## Zr4HfO10 (R-3m)
DFT-PBE results
harmonic mean of the directional hole effective masses: 0.715 m0